Simulation summary

fcc Cu symmetric tilt Σ5 (210)/[001] GB with W solute, one solute atom per 0.86 nm² by r2SCAN meta-GGA (remark: not checked against measurements) => solute energy at the most stable free-surface site on either side of the fracture, relative to substitutional solution in bulk Cu (negative = segregates) -0.46 eV
C₂H₂ adsorbed on α-cristobalite SiO₂(101) with a mixed termination of 2.4 trimethylsiloxy and 2.4 OH nm⁻², coverage 0.61 per nm², intact by rev-vdW-DF2//r2SCAN+rVV10 (remark: not checked against measurements; one of several forms of this termination; at best metastable, as a reacted form is lower in r2SCAN+rVV10) => adsorption energy (negative if bound) -0.31 eV
Hf₀.₅Zr₀.₅O₂ + 3.12 at.% Pb (cation basis), orthorhombic Pbca, antipolar, with 1.56% of O sites empty to balance the dopant charge, stress-free, one quasi-random Zr16Hf15PbO63 cell by DFT-LDA (remark: not checked against measurements) => total energy relative to the ferroelectric orthorhombic phase (Pca21) -12.1 meV per formula unit
fluorosilicate glass (SiOF) with 7% F (modelled as Si36F8O68), reaction Si-F + H2O → Si-OH + HF of one molecule with one Si-F bond, at one 1.58 Å bond picked as typical, with the attacked Si bonded to F at 1.58, O at 1.60, O at 1.61 and O at 1.61 Å, and the leaving F to 1 Si by rev-vdW-DF2 on r2SCAN+rVV10 geometries (remark: the same calculation in r2SCAN+rVV10 missed its lab check on reaction energies; the glass is a bond-switching model) => reaction energy E_rxn (w.r.t. the isolated molecule and bare glass, by-product outgassed, negative if downhill) 0.24 eV